Simulation summary

- CdInAsS [R3m]: DFT (PBEsol) lowest optical-branch frequency at the BZ center (negative for an imaginary mode) 41.01 cm⁻¹
- copper bismuth oxide CuBiO$_{3}$ [Pnma]: MACE-MPA-0 (machine-learned potential) lowest optical-branch frequency at the BZ center (negative for an imaginary mode) 47.40 cm⁻¹
- Zr$_{6}$Fe$_{7}$ intermetallic [R-3m]: PET-OMat-S (machine-learned potential) lowest optical-branch frequency at the BZ center (negative for an imaginary mode) 70.00 cm⁻¹
- TiCo$_{3}$Al$_{2}$ intermetallic [P4/mmm]: DFT (PBEsol) lowest optical-branch frequency at the BZ center (negative for an imaginary mode) 149.9 cm⁻¹
- PtV2Te6 [C2/m]: rVV10 lowest optical-branch frequency at the BZ center (negative for an imaginary mode) 49.17 cm⁻¹
- NiAuSnBi intermetallic [P3m1]: DFT (PBEsol) lowest optical-branch frequency at the BZ center (negative for an imaginary mode) 76.95 cm⁻¹
- Ni$_{2}$AuCuSn$_{4}$ intermetallic [P-3m1]: DFT (PBEsol) lowest optical-branch frequency at the BZ center (negative for an imaginary mode) 68.36 cm⁻¹
- FePt$_{2}$Ga intermetallic [I4/mmm]: MACE-MPA-0 (machine-learned potential) lowest optical-branch frequency at the BZ center (negative for an imaginary mode) 65.28 cm⁻¹
- manganese tin sulfide Mn$_{2}$SnS$_{6}$ [C2/m]: rVV10 lowest optical-branch frequency at the BZ center (negative for an imaginary mode) 75.12 cm⁻¹
- niobium palladium silicide NbPdSi [P-62m]: PET-OMat-S (machine-learned potential) lowest optical-branch frequency at the BZ center (negative for an imaginary mode) 90.88 cm⁻¹
- titanium tantalum carbide TiTaC [P3m1]: DFT (PBEsol) lowest optical-branch frequency at the BZ center (negative for an imaginary mode) 168.8 cm⁻¹
- Au$_{3}$InAl intermetallic [P2$_{1}$/m]: DFT (PBEsol) lowest optical-branch frequency at the BZ center (negative for an imaginary mode) 27.52 cm⁻¹
- zirconium titanium oxide Zr$_{6}$Ti$_{12}$O [R-3m]: MACE-MPA-0 (machine-learned potential) lowest optical-branch frequency at the BZ center (negative for an imaginary mode) 79.62 cm⁻¹
- lanthanum bismuth oxide LaBiO$_{3}$ [P2$_{1}$/c]: MACE-MPA-0 (machine-learned potential) lowest optical-branch frequency at the BZ center (negative for an imaginary mode) 44.98 cm⁻¹
- In$_{2}$Al$_{2}$AsSb$_{3}$ [P3m1]: MACE-MPA-0 (machine-learned potential) lowest optical-branch frequency at the BZ center (negative for an imaginary mode) 33.02 cm⁻¹
- CoCu$_{4}$Al$_{5}$ intermetallic [C2/m]: SevenNet-0 (machine-learned potential) lowest optical-branch frequency at the BZ center (negative for an imaginary mode) 71.92 cm⁻¹
- ordered Hf$_{0.2}$Ti$_{0.8}$N [I4/mmm]: DFT (PBEsol) lowest optical-branch frequency at the BZ center (negative for an imaginary mode) 119.8 cm⁻¹
- La3Pt3Ni [Imm2]: PET-OMat-S (machine-learned potential) lowest optical-branch frequency at the BZ center (negative for an imaginary mode) 39.68 cm⁻¹
- Cu$_{3}$SbTe$_{4}$ [Pmn2$_{1}$]: PET-MAD-S 1.6 (machine-learned potential) lowest optical-branch frequency at the BZ center (negative for an imaginary mode) 31.14 cm⁻¹
- Ca$_{2}$GeP$_{2}$ [Cmc2$_{1}$]: MACE-MPA-0 (machine-learned potential) lowest optical-branch frequency at the BZ center (negative for an imaginary mode) 72.42 cm⁻¹
- tungsten indium oxide WInO$_{4}$ [P2$_{1}$/c]: PET-OMAD-S (machine-learned potential) lowest optical-branch frequency at the BZ center (negative for an imaginary mode) 80.60 cm⁻¹
- FeNi$_{2}$ intermetallic [I4/mmm]: DFT (PBEsol) lowest optical-branch frequency at the BZ center (negative for an imaginary mode) 185.4 cm⁻¹
- ordered NbW$_{0.5}$Mo$_{0.5}$ [Fm-3m]: DFT (PBEsol) lowest optical-branch frequency at the BZ center (negative for an imaginary mode) 175.0 cm⁻¹
- CsAgBiCl6 [C2]: DFT (PBEsol) lowest optical-branch frequency at the BZ center (negative for an imaginary mode) 19.08 cm⁻¹
- NbPd3Zn2 [P4/mmm]: PET-OMAD-S (machine-learned potential) lowest optical-branch frequency at the BZ center (negative for an imaginary mode) 84.43 cm⁻¹
- Sr2Mg6Sn3 [P-62m]: PET-MAD-S 1.6 (machine-learned potential) lowest optical-branch frequency at the BZ center (negative for an imaginary mode) 69.91 cm⁻¹
- titanium chromium germanide Ti$_{4}$CrGe$_{3}$ [I4/mcm]: DFT (PBEsol) lowest optical-branch frequency at the BZ center (negative for an imaginary mode) 90.06 cm⁻¹
- La$_{2}$PdGa intermetallic [P4/mmm]: DFT (PBEsol) lowest optical-branch frequency at the BZ center (negative for an imaginary mode) 62.46 cm⁻¹
- magnesium ruthenium phosphide Mg$_{2}$Ru$_{2}$P [P4/mbm]: DFT (PBEsol) lowest optical-branch frequency at the BZ center (negative for an imaginary mode) 95.21 cm⁻¹
- Co$_{2}$PtNiCu$_{4}$ intermetallic [P3m1]: EAM (force field) lowest optical-branch frequency at the BZ center (negative for an imaginary mode) 34.72 cm⁻¹
- hafnium titanium carbide HfTi$_{2}$C [Cmmm]: DFT (PBEsol) lowest optical-branch frequency at the BZ center (negative for an imaginary mode) 145.5 cm⁻¹
- ordered InSe$_{0.75}$S$_{0.25}$ [Pm]: PET-MAD-S 1.6+D3(BJ) (machine-learned potential) lowest optical-branch frequency at the BZ center (negative for an imaginary mode) 37.52 cm⁻¹